[r²SCAN] ZrNbSi [Pnma]: density ρ = 6.51 g/cc, energy above the lowest-energy combination of other phases = -51 meV per atom, cohesive energy per atom = 6.39 eV per atom, DOS at E_F = 0.56 per eV per atom
[r2SCAN+rVV10] Sc4Sb3S [Cmmm, #65]: density ρ = 5.15 g/cc, energy above the lowest-energy combination of other phases = 60 meV per atom, cohesive energy per atom = 4.85 eV per atom, DOS at E_F = 0.29 per eV per atom
[r2SCAN+rVV10] Ni3Te2 [P21/m, #11]: density ρ = 8.44 g/cc, energy above the lowest-energy combination of other phases = 9 meV per atom, cohesive energy per atom = 4.11 eV per atom, DOS at E_F = 0.77 per eV per atom
[r²SCAN] MgNi3Si2 [Imm2]: density ρ = 5.52 g/cc, energy above the lowest-energy combination of other phases = 16 meV per atom, cohesive energy per atom = 4.65 eV per atom, DOS at E_F = 0.27 per eV per atom
[r2SCAN+rVV10] TiCuTlS3 [Cmc21, #36]: density ρ = 5.71 g/cc, energy above the lowest-energy combination of other phases = -3 meV per atom, cohesive energy per atom = 4.44 eV per atom
[r²SCAN] Sr2La2MgZr3O12 [P1]: density ρ = 5.76 g/cc, energy above the lowest-energy combination of other phases = 19 meV per atom, cohesive energy per atom = 6.79 eV per atom
[r2SCAN+rVV10] Ag2GeTeS2 [Imm2]: density ρ = 5.35 g/cc, energy above the lowest-energy combination of other phases = 37 meV per atom, cohesive energy per atom = 3.38 eV per atom
[r2SCAN+rVV10] Cu2Y3 [P4/mbm, #127]: density ρ = 5.62 g/cc, energy above the lowest-energy combination of other phases = 43 meV per atom, cohesive energy per atom = 4.40 eV per atom, DOS at E_F = 0.94 per eV per atom
[r²SCAN] La6Al11NbO28 [C2]: density ρ = 4.85 g/cc, energy above the lowest-energy combination of other phases = 40 meV per atom, cohesive energy per atom = 6.69 eV per atom
[r2SCAN+rVV10] HgCd2Te2Se [Cmc21]: density ρ = 6.46 g/cc, energy above the lowest-energy combination of other phases = 35 meV per atom, cohesive energy per atom = 2.29 eV per atom
[r2SCAN+rVV10] CaLaGa3S7 [Cmm2]: density ρ = 3.59 g/cc, energy above the lowest-energy combination of other phases = 26 meV per atom, cohesive energy per atom = 4.55 eV per atom
[r²SCAN] zinc-blende InP: density ρ = 4.70 g/cc, energy above the lowest-energy combination of other phases = -281 meV per atom, cohesive energy per atom = 3.27 eV per atom; vs observed: density 4.784 g/cm³, cohesive energy 158.6 kcal/mol, or 3.439 eV per atom
[r²SCAN] AlGaCu2Te2S2 [C2, #5]: density ρ = 4.97 g/cc, energy above the lowest-energy combination of other phases = 113 meV per atom, cohesive energy per atom = 3.63 eV per atom
[r²SCAN] Sr7Pb3N2 [Cmmm]: density ρ = 5.90 g/cc, energy above the lowest-energy combination of other phases = -32 meV per atom, cohesive energy per atom = 3.34 eV per atom, DOS at E_F = 0.13 per eV per atom
[r2SCAN+rVV10] RuTiSi [Pnma, #62]: density ρ = 6.84 g/cc, energy above the lowest-energy combination of other phases = 58 meV per atom, cohesive energy per atom = 6.35 eV per atom, DOS at E_F = 0.22 per eV per atom
[r²SCAN] AlZn2CuSe4 [I-42m, #121]: density ρ = 5.03 g/cc, energy above the lowest-energy combination of other phases = 0 meV per atom, cohesive energy per atom = 3.37 eV per atom
[r²SCAN] Ni3Fe2 [C2/m, #12]: density ρ = 8.62 g/cc, energy above the lowest-energy combination of other phases = 41 meV per atom, cohesive energy per atom = 4.73 eV per atom, DOS at E_F = 0.66 per eV per atom
[vdW-DF-cx] Zn2SrSb2 [P-3m1, #164]: density ρ = 5.77 g/cc, energy above the lowest-energy combination of other phases = 4 meV per atom, DOS at E_F = 0.04 per eV per atom
[r2SCAN+rVV10] HfBaN2 [P4/nmm, #129]: density ρ = 8.04 g/cc, energy above the lowest-energy combination of other phases = -111 meV per atom, cohesive energy per atom = 6.28 eV per atom
[r²SCAN] SrAsP2 [C2/m, #12]: density ρ = 3.99 g/cc, cohesive energy per atom = 3.59 eV per atom, DOS at E_F = 0.026 per eV per atom
[r²SCAN] AsHS2 [Cc, #9]: density ρ = 2.63 g/cc, energy above the lowest-energy combination of other phases = 13 meV per atom, cohesive energy per atom = 2.93 eV per atom
[r2SCAN+D4] Ce2SeF4 [R-3m, #166]: density ρ = 6.35 g/cc, energy above the lowest-energy combination of other phases = -12 meV per atom
[r²SCAN] Pd7Sb [Fm-3m]: density ρ = 11.59 g/cc, energy above the lowest-energy combination of other phases = 11 meV per atom, cohesive energy per atom = 4.14 eV per atom, DOS at E_F = 1.22 per eV per atom
[r2SCAN+rVV10] InGaAsP [R3m]: density ρ = 5.02 g/cc, energy above the lowest-energy combination of other phases = 88 meV per atom, cohesive energy per atom = 3.42 eV per atom